Simulation summary

Task: estimate the r²SCAN+rVV10 with HSE06 band edges result for Sr$_{i}$ in Sr$_4$BiI$_5$ in C2/m (at the chemical potential limit most favorable to the defect) (remark: further charges may be stable).
Answer: formation energy in the +2 charge state with the Fermi level at the valence band maximum -2.15 eV

Q: What does r²SCAN with HSE06 band edges give for V$_{Be}$ in HgBeSe$_2$ in I$\bar{4}$2d (at the chemical potential limit most favorable to the defect)?
A: The formation energy in the +4 charge state with the Fermi level at the valence band maximum is 1.00 eV, the formation energy in the +3 charge state with the Fermi level at the valence band maximum is 0.88 eV, the formation energy in the +2 charge state with the Fermi level at the valence band maximum is 0.67 eV, the formation energy in the +1 charge state with the Fermi level at the valence band maximum is 1.30 eV, the formation energy in the 0 charge state with the Fermi level at the valence band maximum is 1.44 eV and the formation energy in the -1 charge state with the Fermi level at the valence band maximum is 2.28 eV.